clean InAs(110) surface, surface In atom (bonded to 3 As, and to Cl of the adsorbate; 0.3 Å below the adsorbate-free surface's top heavy atom) beside the adsorbed product of the step TiCl4 → TiCl3* + Cl*, 0.64 nm⁻² coverage by r2SCAN+rVV10 (remark: the product may have lower forms) => minimum In–As bond length 2.61 Å, largest bonded In–As distance 2.78 Å, surface–adsorbate In–Cl bond length 2.38 Å